[Boltzmann equation in r2SCAN] ScSe2 (space group C2/m), temperature: 300: mean lattice thermal conductivity in r2SCAN at 300 K = 4.8 W/(m K), lattice thermal conductivity in its worst direction at 300 K by the Boltzmann equation in r2SCAN = 4.34 W/(m K), ratio of the best direction's lattice thermal conductivity to the worst's at 300 K by the Boltzmann equation in r2SCAN = 1.24, mean width of the phonons, as a share of their frequency, at 300 K by the Boltzmann equation in r2SCAN = 1.87 %, share of the lattice thermal conductivity that is tunnelling between modes at 300 K by the Boltzmann equation in r2SCAN = 2.87 %
[Boltzmann equation in r2SCAN] SmEr₉Bi₂Pt₂Sn₇Ge₃O₄₂ (space group P3̄m1, trigonal), temperature: 300: mean lattice thermal conductivity in r2SCAN at 300 K = 2.37 W/(m K), mean width of the phonons, as a share of their frequency, in r2SCAN at 300 K = 4.1 %, share of the lattice thermal conductivity that is tunnelling between modes at 300 K by the Boltzmann equation in r2SCAN = 28.75 %
[Boltzmann equation in r2SCAN] LaYO2Te (space group I4mm), temperature: 300: mean lattice thermal conductivity in r2SCAN at 300 K = 5.2 W/(m K), lattice thermal conductivity in its worst direction at 300 K by the Boltzmann equation in r2SCAN = 2.32 W/(m K), ratio of the best direction's lattice thermal conductivity to the worst's at 300 K by the Boltzmann equation in r2SCAN = 2.89, mean width of the phonons, as a share of their frequency, at 300 K by the Boltzmann equation in r2SCAN = 1.90 %, share of the lattice thermal conductivity that is tunnelling between modes at 300 K by the Boltzmann equation in r2SCAN = 2.44 %
[Boltzmann equation in r2SCAN] BeSiAs₂ (space group P4̄2c, tetragonal), temperature: 300: mean lattice thermal conductivity in r2SCAN at 300 K = 108.9 W/(m K), lattice thermal conductivity in its worst direction at 300 K by the Boltzmann equation in r2SCAN = 108.12 W/(m K), ratio of the best direction's lattice thermal conductivity to the worst's at 300 K by the Boltzmann equation in r2SCAN = 1.02, mean width of the phonons, as a share of their frequency, at 300 K by the Boltzmann equation in r2SCAN = 0.24 %
[Boltzmann equation in r2SCAN] KCuGeS₃ (space group C2/c, monoclinic), temperature: 300: mean lattice thermal conductivity in r2SCAN at 300 K = 1.25 W/(m K), lattice thermal conductivity in its worst direction at 300 K by the Boltzmann equation in r2SCAN = 0.49 W/(m K), ratio of the best direction's lattice thermal conductivity to the worst's at 300 K by the Boltzmann equation in r2SCAN = 3.39, mean width of the phonons, as a share of their frequency, at 300 K by the Boltzmann equation in r2SCAN = 3.08 %, share of the lattice thermal conductivity that is tunnelling between modes at 300 K by the Boltzmann equation in r2SCAN = 20.65 %
[Boltzmann equation in r2SCAN] manganese iridium selenide MnIr₂Se₄ (space group Fd3̄m, cubic), temperature: 300 (remark: without scattering by spins): mean lattice thermal conductivity in r2SCAN at 300 K = 17.9 W/(m K), lattice thermal conductivity in its worst direction at 300 K by the Boltzmann equation in r2SCAN = 17.90 W/(m K), ratio of the best direction's lattice thermal conductivity to the worst's at 300 K by the Boltzmann equation in r2SCAN = 1.00
[Boltzmann equation in r2SCAN] magnesium iron hydride Mg₂FeH₆ (space group Fm3̄m, cubic), temperature: 300: mean lattice thermal conductivity in r2SCAN at 300 K = 7.46 W/(m K), lattice thermal conductivity in its worst direction at 300 K by the Boltzmann equation in r2SCAN = 7.46 W/(m K), ratio of the best direction's lattice thermal conductivity to the worst's at 300 K by the Boltzmann equation in r2SCAN = 1.00, mean width of the phonons, as a share of their frequency, in r2SCAN at 300 K = 6.7 %, share of the lattice thermal conductivity that is tunnelling between modes at 300 K by the Boltzmann equation in r2SCAN = 7.00 %
[Boltzmann equation in r2SCAN] B2AsP (space group P-4m2), temperature: 300: mean lattice thermal conductivity in r2SCAN at 300 K = 408.9 W/(m K), lattice thermal conductivity in its worst direction at 300 K by the Boltzmann equation in r2SCAN = 344.43 W/(m K), ratio of the best direction's lattice thermal conductivity to the worst's at 300 K by the Boltzmann equation in r2SCAN = 1.28, mean width of the phonons, as a share of their frequency, at 300 K by the Boltzmann equation in r2SCAN = 0.10 %, share of the lattice thermal conductivity that is tunnelling between modes at 300 K by the Boltzmann equation in r2SCAN = 0.03 %